| Crystal | Symmetry | Method | Remark | Formation enthalpy [eV atom⁻¹] | measured |
|---|---|---|---|---|---|
| La2AgCu | Amm2 | PBEsol | - | -0.15 | - |
| GaAl3P2Sb2 | Cm | r2SCAN+SOC | doubtful: it includes the strain energy of another functional's geometry | -0.42 | - |
| KSnAs | P3m1 | RPA@r2SCAN | - | -0.46 | - |
| Ca2PdPtGa4Sn2 | Amm2 | r2SCAN | - | -0.63 | - |
| La4Pt4SbP3 | Imm2 | HSE06 | - | -1.53 | - |
| LaCu | P63/mmc | PBEsol | - | -0.03 | - |
| Mg5O2Te3 | I-4m2 | r2SCAN | - | -1.54 | - |
| Hf3SSe2Te3 | P3m1 | MS-B86bl | doubtful: it includes the strain energy of another functional's geometry | -1.09 | - |
| GaAl3Sb3As | R3m | LAK | - | -0.30 | - |
| Ag2Cu3Al2 | C2/m | optB88-vdW | doubtful: it includes the strain energy of another functional's geometry | -0.10 | - |
| MgSc3Co2 | P4/mmm | PBEsol | - | -0.27 | - |
| La2PtAuZn4 | Amm2 | MS0 | doubtful: it includes the strain energy of another functional's geometry | -0.66 | - |
| Li2Lu2STe3 | C2 | r2SCAN | - | -1.41 | - |
| Zr8Pt2CuNi | I4/mmm | r2SCAN-L | doubtful: it includes the strain energy of another functional's geometry | -0.45 | - |
| NbNi | P21/m | r2SCAN | - | -0.15 | NbNi (phase not stated): formation enthalpy = -45.2 kJ/mol |
| V2MoSi | Ama2 | PBEsol | - | -0.54 | - |
| Dy2Ni2Te | P-6m2 | PBEsol | - | -0.77 | - |
| YScCuAg | P4mm | HSE06 | doubtful: it includes the strain energy of another functional's geometry | -0.27 | - |
| Hf2TaC2 | R-3m | HSE06 | - | -0.82 | - |
| Co3PtSi4 | R3 | PBEsol | - | -0.61 | - |
| Zn2Hg3STe4 | Cm | r2SCAN+D3(BJ)-ATM | - | -0.35 | - |
| BeCu2SnTe4 | I-4 | PBEsol | - | -0.16 | - |
| VCrB | Ima2 | optB88-vdW | - | -0.45 | - |
| GaAl2BAs4 | P3m1 | PBEsol | - | -0.14 | - |
| Ga4N2AsSb | Pmm2 | SCAN | doubtful: it includes the strain energy of another functional's geometry | -0.02 | - |
| Mg2LaAs2 | P-3m1 | SevenNet-l3i5 (machine-learned potential) | - | -0.98 | - |
| NaIH6 | R-3m | HSE06 | - | 0.82 | - |
| Y2CuZnAs2O2 | P-4m2 | r2SCAN | - | -1.99 | - |
| ZnHfBi | P4/nmm | vdW-DF2 | - | -0.11 | - |
| Ge4TeSeS4 | P1 | HSE06 | doubtful: it relaxed to a cell whose proportions differ from the given one's by over 8% | -0.19 | - |
| MgZn4SeTe4 | Imm2 | TPSS | doubtful: it includes the strain energy of another functional's geometry | -0.54 | - |
| Zr2TaC3 | Immm | PET-MAD-S 1.6 (machine-learned potential) | - | -0.97 | - |